1. Pm2Ni in C2/m: r2SCAN meta-GGA bulk modulus 47 GPa
2. tetragonal N5 Sc1 U4 in I4/mmm: r2SCAN meta-GGA bulk modulus 195 GPa
3. hexagonal Ba2 Si3 Zn6 in P-62m: r2SCAN meta-GGA mass density 5.46 g cm⁻³, E_hull (compound itself excluded from the hull) 49 meV per atom, atomization energy per atom 2.73 eV/atom, density of states at the Fermi energy 0.24 per eV per atom
4. TaSe4 in P4/mcc: GGA-PBEsol net magnetic moment μ 0.0 μB/atom
5. tetragonal Co2 Ga1 Li1 in I4/mmm: r2SCAN meta-GGA bulk modulus 122 GPa
6. monoclinic Ge1 S2 in P21/c: rev-vdW-DF2 net magnetic moment μ 0.0 μB/atom
7. hexagonal Ca1 P2 Sn2 in P63/mmc, phosphorus vacancy defect: the study of a defect in DD-RSH-CAM (with r2SCAN+rVV10's lattice and size correction) defect acceptor level above the VBM (DD-RSH-CAM) 0.62 eV, DD-RSH-CAM depth of the deepest anion vacancy defect level, measured from the nearer of the VBM and CBM 0.30 eV, DD-RSH-CAM donor ionization energy 0.56 eV
8. tetragonal Ge2 Pr1 Rh2 in I4/mmm, (001) slab: learned potential, on a structure that it relaxed and DFT didn't MLIP adsorption energy of N (MLIP-relaxed structure, no DFT relaxation) -0.78 eV, MLIP adsorption energy of O (MLIP-relaxed structure, no DFT relaxation) -1.40 eV, nitrogen adsorption energy minus oxygen adsorption energy from a machine-learning force field (MLFF), on an MLFF-optimised structure not optimised by DFT 0.62 eV
9. ZnC2O4 in P21/c: r2SCAN meta-GGA bulk modulus 55 GPa
10. tetragonal O10 Sn2 Ti3 in P42/mnm: G0W0 from r2SCAN, before the exciton computed fundamental gap from G0W0 without electron–hole interaction 3.66 eV
11. Sc5GeTe4 in I4/m, (001) surface: r2SCAN meta-GGA surface energy γ 0.4 J/m^2
12. triclinic Cr8 Cu1 F48 Mg3 in P-1: r2SCAN+U+rVV10 (remark: the magnetic order is undecided) largest site-resolved magnetic moment 0.93 μ_B, net magnetization 0.12 T, min(E_non-FM) − EFM -8 meV per magnetic atom
13. hexagonal Al6 Fe1 Ga2 in P-62m: r2SCAN meta-GGA volume 15 Å³ per atom
14. orthorhombic Ag1 N1 Zr3 in Cmcm, (010) slab: r2SCAN meta-GGA electron work function 3.9 eV
15. monoclinic Bi3 In1 S6 in P21/m: G0W0 with spin-orbit coupling computed energy gap 1.5 eV
16. monoclinic Ag1 C16 Si15 in Cm: r2SCAN meta-GGA ΔEf -0.1 eV/atom
17. orthorhombic B3 Co1 W3 in Cmcm, (130) slab, spin polarisation off: r2SCAN meta-GGA surface energy γ 3.1 J/m^2
18. triclinic Ba3 Fe3 N5 in P-1, (01-2) slab: r2SCAN meta-GGA electron work function 1.5 eV
19. CsCl-type YIn, (110) slab: RPBE adsorption energy of intact N2 (RPBE) -0.50 eV
20. rhombohedral Sc3 Te4 in R3m: r2SCAN+rVV10 mass density 5.33 g cm⁻³, E_hull (compound itself excluded from the hull) 84 meV per atom, atomization energy per atom 4.61 eV/atom, density of states at the Fermi energy 0.34 per eV per atom
21. tetragonal Cu1 Sb4 Sc2 in P-4m2: r2SCAN meta-GGA volume 23 Å³ per atom
22. tetragonal Bi2 Br1 O4 Y1 in P4/mmm: DD-r2SCANH with spin-orbit coupling minimum direct energy gap less the fundamental gap with the dielectric-dependent hybrid DD-r²SCANH 0.56 eV
23. hexagonal Ge2 Rh3 Sc1 in P63/mmc: r2SCAN meta-GGA A({0001})/A_total from the Wulff construction 7 %
24. tetragonal In2 P4 Sn1 Zn1 in I-4: HSE06 hybrid DFT computed minimum direct band gap 1.51 eV, computed Eg (with SOC) 1.48 eV